A random distribution of silicon vacancies in dicobalt silicide (Co$_{2}$Si) in Pnma (defect concentration 19% on the Si sublattice, 6.2 per 100 sites overall, FM starting configuration) was studied in DFT-PBEsol (remark: any ferromagnetism of this host is weak, and may not be real; not fully relaxed), where its mean absolute local magnetic moment equals 0.45 Bohr magnetons and its largest local magnetic moment magnitude equals 1.58 Bohr magnetons.